## rhombohedral ordered AlP0.4As0.4Sb0.2 (No. 160)
PET-MAD-S 1.6 (machine-learned potential) results
remark: without LO-TO splitting
highest-frequency Γ mode without LO–TO splitting: 447 1/cm

## tetragonal HfMoSn (No. 139), on the lattice of HfNbSn
HSE results
remark: without LO-TO splitting
highest-frequency Γ mode without LO–TO splitting: 220 1/cm